Q: What does PBEsol give for HfPdCuIn (space group F-43m) ((110)-plane biaxial strain: +4.5%)?
A: The density of electronic states g(E) within roughly 0.2 eV on either side of the Fermi level is 0.418 states/eV per atom, the average Fermi velocity is 4.869 10⁵ m/s, the strain energy per atom is 41.76 meV atom⁻¹ and the mean in-plane normal stress in the tension-positive convention is 8.211 GPa.